DFT results

According to ωB97M-V//r2SCAN+rVV10, the reaction Hf* + 4 F* + 3 HBr(g) → Hf vacancy + HfFBr3(g) + 3 HF(g) at a top Hf atom (originally bonded to 6 F; already out on the surface, 6.3 Å from its lattice site) on fluorinated (-111) facet of m-HfO2 carrying 18.3 F per square nanometre (on a reconstructed surface, cell area 1.31 nm²) (remark: r2SCAN+rVV10 missed its lab check on which materials etch; the surface has many rebuilt forms, and lower ones may exist; the surface is metastable, as it has a lower form) has a net reaction energy per atom removed of 3.16 eV.
At the rev-vdW-DF2//r2SCAN+rVV10 level, the reaction Ga* + 3 F* + HCOOH(g) → Ga vacancy + GaF2(HCOO)(g) + HF(g) at a top Ga atom (originally bonded to 6 F) on GaF3(01-12) at its sixfold site (2.01 nm² cell) (remark: r2SCAN+rVV10 missed its lab check on which materials etch) shows a net reaction energy per atom removed of 3.24 eV.